{"formula": "Al4In2N3As3", "sg": "P3m1", "xc": "PBEsol", "lowest Γ-point phonon frequency excluding acoustic modes (imaginary reported as negative) [1/cm]": 34.72}
{"formula": "IrBaGe", "sg": "P4/nmm", "case": "ε_biax = +1.5% in the (001) plane", "xc": "SevenNet-0 (machine-learned potential)", "lowest Γ-point phonon frequency excluding acoustic modes (imaginary reported as negative) [1/cm]": 14.69}
{"formula": "hexagonal diamond elemental silicon", "case": "ε_biax = +2% in the (11-20) plane", "xc": "PBEsol", "lowest Γ-point phonon frequency excluding acoustic modes (imaginary reported as negative) [1/cm]": 101.5}
{"formula": "CdCaNH", "sg": "P6_3mc", "xc": "PBEsol", "lowest Γ-point phonon frequency excluding acoustic modes (imaginary reported as negative) [1/cm]": 48.00, "average ε∞": 6.706, "long-wavelength refractive index n∞ averaged over polarisation directions": 2.590}
{"formula": "magnesium orthovanadate (Mg3V2O8)", "sg": "Cmce", "case": "ε_biax = -1% in the (001) plane", "xc": "r2SCAN", "lowest Γ-point phonon frequency excluding acoustic modes (imaginary reported as negative) [1/cm]": 143.3, "average ε∞": 3.575, "long-wavelength refractive index n∞ averaged over polarisation directions": 1.891}
{"formula": "Ti2HfSi6", "sg": "C222", "xc": "PBEsol", "lowest Γ-point phonon frequency excluding acoustic modes (imaginary reported as negative) [1/cm]": 122.6, "electron-phonon coupling parameter": 0.350, "electronic mean free path ℓ at 300 K [nm]": 8.773}
{"formula": "GaBr2I", "sg": "C2/m", "xc": "LDA", "lowest Γ-point phonon frequency excluding acoustic modes (imaginary reported as negative) [1/cm]": 26.90}
{"formula": "SnGaAu2Sr", "sg": "I-4m2", "xc": "HSE06", "lowest Γ-point phonon frequency excluding acoustic modes (imaginary reported as negative) [1/cm]": 43.67}